Within DFT-HSE06, Ni8Mg (I4/mmm) (on the lattice of Ni8Al) is found to have a magnetic moment of 0.61 μ_B/atom.
Within DFT (LDA), K₂AuCuSe₂ (C2/m, no. 12) is found to have a mean atomic volume of 28.3 A^3/atom.
Within CHGNet 0.3.0 (machine-learned potential), Ni4In3Sn2Sb (P3m1) (-1.2% biaxial strain in the (0001) plane) is found to have a mean atomic volume of 18.9 A^3/atom.
Rb2Cu2HfTe4 (C2/m) was studied in DFT-HSE06 (remark: doubtful: it includes the strain energy of another functional's geometry), where its E_form equals -0.86 eV atom⁻¹.
Within optB86b-vdW, Zr₆CrSb₂ (P6̄2m, no. 189) is found to have an E_form of -0.45 eV atom⁻¹.
Ti₂Co₄CuAg (P4/mmm, no. 123) (at 10 GPa) was studied in DFT-PBEsol, where its mean atomic volume equals 11.5 A^3/atom.
Within DFT-PBEsol, Ta₂Se₃ (P2₁/m, no. 11) (+1.5% biaxial strain in the (100) plane) is found to have a N(E) within ~0.2 eV of EF of 0.421 states/eV per atom, an energy relative to the unstrained structure of 5.014 meV atom⁻¹ and an average in-plane stress (tensile positive) of 2.606 GPa.
Within MS1, La₂FeO₄ (I4/mmm, no. 139) is found to have a N(E) within ~0.2 eV of EF of 0.336 states/eV per atom, a spin polarisation of the electronic states near the Fermi level of -61.40 % and a largest atomic spin magnetic moment of 2.386 μ_B.
double perovskite Ba₂MoNiO₆ was studied in DFT-r2SCAN (remark: not the ground state), where its Poisson's ratio (Voigt–Reuss–Hill average) equals 0.276, its longitudinal acoustic velocity (polycrystalline average) equals 6.071 km s⁻¹, its aggregate shear-wave velocity VS equals 3.378 km s⁻¹ and its Debye temperature (elastic) equals 475.8 K.
Within mBEEF, NbW₂Mo₃Co₇ (R3m, no. 160) (-3.6% biaxial strain in the (0001) plane) is found to have a N(E) within ~0.4 eV of EF of 1.087 states/eV per atom, a spin polarisation of the electronic states near the Fermi level of -17.57 % and a largest atomic spin magnetic moment of 1.529 μ_B.
MgLaNi₂As₂ (P3̄m1, no. 164) was studied in DFT-HSE06, where its mean atomic volume equals 17.1 A^3/atom.
Hf₃ZrC₂S₂ (P3̄m1, no. 164) was studied in r2SCAN-L (remark: doubtful: it includes the strain energy of another functional's geometry), where its total-energy difference E − E(ordered P3m1) equals -0.024 meV atom⁻¹.